With DFT (r2SCAN), we obtain for Se-for-Ge/Si substitution at the NiSi0.5Ge0.5(010)/Si0.5Ge0.5(001) heterointerface (at a coverage of 0.81 × 10¹⁴ atoms cm⁻²) (remark: a nearly equal site gives another shift; an idealized interface; this method failed its lab check) a segregation energy (from the interior of Si0.5Ge0.5) of -1.29 eV, a segregation energy (from the interior of NiSi0.5Ge0.5) of -0.61 eV and a shift of the electron barrier (doped less clean) of -0.07 eV.